At the HSE06 level, substitutional strontium on the potassium site in CsK<sub>2</sub>ScP<sub>2</sub>O<sub>8</sub> [P-3m1] (1 of 4 replaced) (remark: doubtful: the moment doesn't fit the electron count, so bands are partly filled on this k-mesh) shows a computed largest gap near E<sub>F</sub> of 5.551 eV, a computed energy of the lowest unoccupied state relative to the highest occupied state of 0.000 eV, a net magnetic moment of the simulation cell (spin only) of 0.799 μB and a largest single-site spin moment (m<sub>max</sub>) of 0.433 μB.